Calculated properties

Crystal; Space group; Functional; Calculated excess of the least direct gap over the band gap by DD-RSH-CAM [eV]
zinc-blende GaAs; F-43m; DD-RSH-CAM with spin-orbit coupling; 0.00
germanium(IV) oxide; Pa-3, cubic; DD-RSH-CAM with spin-orbit coupling; 0.00